corundum-type Ti2O3 [R-3c], Nb substituting for Ti, 1 in 16 by r2SCAN+D3(BJ)-ATM (remark: doubtful: it includes the strain energy of another functional's geometry) => substitution energy 2.33 eV
Al3In5As8 [R3m, No. 160], N_{As} center (site 3 of 8), 1 of 24 replaced by hybrid DFT (HSE06) (remark: doubtful: it includes the strain energy of another functional's geometry) => substitution energy 1.60 eV
PtV7 [Im-3m, No. 229], Cu_{Pt} center, 1 of 4 replaced by BEEF-vdW (remark: doubtful: it includes the strain energy of another functional's geometry) => substitution energy 2.08 eV
InSiTe3 [P-31m, No. 162], Cd_{Si} center, 1 of 6 replaced by hybrid DFT (HSE06) (remark: doubtful: it includes the strain energy of another functional's geometry) => substitution energy 1.80 eV
2H-niobium(IV) selenide, Te_{Se} center, 1 of 16 replaced by r2SCAN+D3(BJ)-ATM (remark: doubtful: the cells may differ in a second way, such as a distortion that only some of them made, so their differences needn't come from the stated change) => substitution energy 0.64 eV
GaAlAsSb [P3m1], Se substituting for Sb (next to 4 Ga), 1 in 9 by DFT (PBEsol) (remark: doubtful) => substitution energy -0.17 eV
Ta3B4 [Immm, No. 71], Pd_{Ta} center (7-fold site), 1 of 15 replaced by DFT (r2SCAN) => substitution energy 2.51 eV
Hg3CdMgTe5 [Cm, No. 8], P_{Te} center (next to 3 Cd and 1 Hg), 1 of 15 replaced by PET-OMat-S (machine-learned potential) => substitution energy 1.19 eV
CoEu2S2Te2O14 [P-1, No. 2], N_{O} center (site 7 of 7), 1 of 28 replaced by DFT (PBEsol) => substitution energy 4.06 eV
Mn2La3Sb3O14 [R-3m, No. 166], Bi_{Mn} center (8-fold site), 1 of 4 replaced by DFT (r2SCAN) => substitution energy 3.34 eV
NiAs-type CuSn, Al_{Sn} center, 1 of 16 replaced by SG4 => substitution energy 0.24 eV
manganous oxide [R-3m, No. 166], Ag_{Mn} center, (0001)-oriented, in-plane biaxial strain of -3.6%, 1 of 14 sites doped by DFT-LDA (remark: doubtful: it includes the strain energy of another functional's geometry) => substitution energy 1.70 eV